Ga2BiSbO8 in Immm by DFT-r2SCAN => density ρ 7.334 g cm⁻³, ⟨d$_{NN}$⟩ 1.996 angstrom, unit-cell parameter a 6.297 angstrom, b-axis length 6.472 angstrom, lattice parameter c 6.646 angstrom, average nearest-neighbor distance at the 6-coordinate Ga site 1.995 angstrom
Ag$_2$CuNTe$_4$ in I$\bar{4}$, No. 82 by DFT-r2SCAN => density ρ 6.581 g cm⁻³, ⟨d$_{NN}$⟩ 2.414 angstrom, unit-cell parameter a 6.323 angstrom, lattice parameter c 10.14 angstrom, average nearest-neighbor distance at the 4-coordinate N site 2.239 angstrom